Simulation summary

Compound & Space group & Functional & Mean plasma frequency [eV] \\
\hline
CaCu2Sn2 & C2/m & r2SCAN+rVV10, from the Fermi surface & 5.22 \\
Pd4Ge & P-1 & r2SCAN, from the Fermi surface & 5.04 \\
CaPdIn$_{4}$ & #63 & r2SCAN, from the Fermi surface & 5.24 \\
Na3Ba2Si2 & C2/m & r2SCAN, from the Fermi surface & 2.04 \\